HSE06 (partly with r²SCAN force constants) + T-matrix and Boltzmann transport run on cubic MgO [Fm-3m, no. 225], Br_O defect, charge +1, no free-carrier scattering, 1e20 defects/cm³ (remark: the same calculation in r2SCAN missed its lab check on dopants that give free carriers; the defect's scattering is probably a little low) finished: lattice thermal conductivity at 300 K with defect scattering from force-constant changes only = 41.0 W/(m K)
RPBE run on Ti-terminated rock-salt TiN(111) / C11b MoSi2(110) junction, listed from the bottom up, matched at 7:3 surface cells, strained by up to 0.6%, each crystal's close-packed rows turned from the last one's by 19° (remark: the same calculation in r2SCAN missed its lab check; an idealized interface) finished: interfacial work of adhesion between the TiN underlayer and the MoSi2 overlayer = 3.82 J/m2